Computed values

Compound, Space group, Method, Total magnetic moment per atom [Bohr magnetons per atom]
ZnNa2Se2, Ibam, HSE06, 0.00